Computed values

crystal & symmetry & system & theory & remark & result \\
\hline
amorphous oxide with a metal composition of In:Ga:Zn = 10:1:1 & - & In atom (bonded to 5 O; to 4 O without the defect; 2.90 Å from the defect) at interstitial H (charge -1; as a hydroxyl; nearest metals In at 2.6 Å, In at 2.6 Å, In at 2.8 Å, In at 2.9 Å and In at 3.0 Å) & LAK on r²SCAN geometries & such values missed their lab check, which had only other elements; a learned potential made the glass; it may ionize in a larger cell; metals trap two of the electrons, and in HSE06 such forms are almost never as stable as charge +1; includes a lasting rearrangement of the glass & QCC C_Q for In-115 101 MHz \\
wurtzite Al0.83Sc0.17N with Gd on 12.5% of the cation sites & - & stress-free, one quasi-random Al34Sc8Gd6N48 cell, single domain & r²SCAN+rVV10 & not checked against measurements & elastic constant C$_{11}$ 284 GPa; elastic constant C$_{12}$ 145 GPa; elastic constant C$_{13}$ 124 GPa; elastic constant C$_{33}$ 236 GPa; elastic constant C$_{44}$ 91 GPa \\
a 2-atom Co cluster on monolayer WSe2 & - & lowest form found, unreacted with the surface & rev-vdW-DF2 & the same calculation in r2SCAN+rVV10 missed its lab check; an atom lies within the surface; rests on an intact structure that is metastable against reacting with the surface; the flat form isn't level & energy gain per atom on clustering of isolated adatoms (positive if clustering is favorable) 0.52 eV; energy to remove one atom from the cluster as an isolated adatom 1.03 eV; energy per atom relative to the bulk metal 2.58 eV; per-atom atomization energy of the supported cluster, to free atoms and the bare surface 2.59 eV \\
gaseous IrHF & - & name: fluorohydridoiridium & PBE0-D3(BJ)//ωB97X-D3(BJ) & not checked against measurements; a ground state's spin is unsure & first vertical ionization energy 9.50 eV; adiabatic ionization energy (AIE) 9.34 eV; adiabatic electron affinity 2.51 eV \\
hexagonal NbReSi & No. 189 & r2SCAN-relaxed structure & LAK & - & specific Sharvin conductance, (0001) plane 0.552 ×10¹⁵ S/m²; specific Sharvin conductance, (10-10) plane 0.294 ×10¹⁵ S/m²; specific Sharvin conductance, (11-20) plane 0.294 ×10¹⁵ S/m²; specific Sharvin conductance, (10-11) plane 0.505 ×10¹⁵ S/m² \\
hexagonal Ti (titanium) & No. 194 & Ag$_\text{i}$ & PBEsol on r²SCAN geometries & not checked against measurements; it pushes an atom of Ti off its site & impurity formation energy of Ag with μ_Ag = E$_{bulk}$(Ag) 2.49 eV \\
a-Al$_2$O$_3$ slab with 7.2 surface OH per nm² & - & reaction [C6H6N]* + MoOCl4 → Cl* + [C6H6N]MoOCl3 at a full inhibitor layer of aniline (bound by aniline + OH* → C6H6N* + H2O; 4.5 per nm²), less one molecule per cell,, 10 Pa gas pressure, 1.11 nm² cell & transition-state theory on HSE06-D3(BJ)//r²SCAN+rVV10 & not checked against measurements; from a constrained structure, not a true saddle; its electronic state is in doubt; one patch of a glass that a learned potential made; the slab has a lower form; with estimated vibrations & Arrhenius activation energy at 400 °C, relative to the adsorbed state 0.67 eV; lg(k/s⁻¹) for the reaction starting from the adsorbed state, 400 °C 8.2; log10 γ (γ = reaction probability per collision) at 400 °C 0.0 \\
gas-phase reaction SiF3(NEt2) → SiF3(NHEt) + C2H4 & - & - & r²SCAN-D4//PBE0-D3(BJ) & not checked against measurements & single-step barrier height in enthalpy at 298 K 283.5 kJ/mol \\
gaseous SeHCl⁻ & - & doublet, anion of: chlorohydridoselenium & ωB97X-D3(BJ) & - & Se–H interatomic distance 1.462 angstrom; Se–Cl interatomic distance 2.793 angstrom; Cl–Se–H angle 84 ° \\
an O vacancy near the interface of orthorhombic Hf0.5Zr0.5O2(100) on amorphous SiO2 & - & 5.0 Å into the amorphous SiO2 from interface 1, total charge 0, reaction: Si-Si + H2O → Si-OH + H-Si & RPBE & one path at one site in one model; may include a change elsewhere in the stack; the start differs between HSE06 and r2SCAN; not checked against measurements & forward energy barrier 1.26 eV \\
Br-loss channel forming Co(CO)$_2$⁻ in DEA to gaseous CoBr(CO)$_2$ & - & - & ωB97M-V//ωB97X-D3(BJ) & not checked against measurements; a ground state's spin is unsure; spin-contaminated & thermochemical threshold at 0 K 2.66 eV \\
the gas-phase reaction TeH(OEt) → TeH(OH) + C2H4 & - & - & transition-state theory on CCSD(T)//PBE0-D3(BJ) & not checked against measurements & log10 of the high-pressure-limit unimolecular rate constant k∞ in s⁻¹ at 200 °C -13.8; log10 of the high-pressure-limit unimolecular rate constant k∞ in s⁻¹ at 300 °C -9.0; log10 of the high-pressure-limit unimolecular rate constant k∞ in s⁻¹ at 400 °C -5.6 \\
orthorhombic NiSi (nickel monosilicide) & No. 62 & MnP-type, b < a < c, (010)[001] shear, all other stress components relaxed & PBEsol & not well converged with the k-mesh, so an early peak may not be real & shear component of the Cauchy stress at an imposed shear strain of 1.4% 1.64 GPa; shear component of the Cauchy stress at an imposed shear strain of 3.5% 4.07 GPa; shear component of the Cauchy stress at an imposed shear strain of 7% 7.73 GPa; shear component of the Cauchy stress at an imposed shear strain of 8.8% 9.08 GPa; shear component of the Cauchy stress at an imposed shear strain of 10.5% 9.80 GPa; shear component of the Cauchy stress at an imposed shear strain of 12.2% 9.91 GPa \\
diamond (carbon) & - & Nb$_\text{C}$, most stable geometry for each charge state & HSE06 & - & relaxation volume of the defect with charge 0 15.0 Å3; (dE_f/dε_∥)_min over orientations, (001) biaxial strain, tension positive, q = 0 -819 meV/%; maximum dE_f/dε over defect orientations for biaxial tensile strain in the (001) plane, charge state 0 -693 meV/%; rate of change of the formation energy with uniaxial-stress tensile strain along [110], q = 0, lowest value over orientations -405 meV/%; highest slope of formation energy vs. tensile strain among defect orientations, uniaxial stress along [110], charge 0 -343 meV/% \\
wurtzite GaN with La on 16.7% of the cation sites & - & stress-free, one quasi-random Ga40La8N48 cell, uniform polarization reversal through the layered hexagonal structure & LDA & not checked against measurements & ferroelectric switching barrier 391.9 meV per formula unit; ΔE between final and initial polarization states, E$_{final}$ − E$_{initial}$, with dopants kept on their original sites 9.9 meV per formula unit; spontaneous polarization P$_s$ (half the switched charge along c) 122.1 μC/cm2 \\
cubic BAs & F-43m & Mo on B's site & DD-RSH-CAM & - & nearest-neighbour distance d$_{NN}$ of Mo (neighbour: As), charge +1 2.33 angstrom; Mo off-site displacement, q = +1 0.21 angstrom; nearest-neighbour distance d$_{NN}$ of Mo (neighbour: As), charge -1 2.28 angstrom; Mo off-site displacement, q = -1 0.02 angstrom \\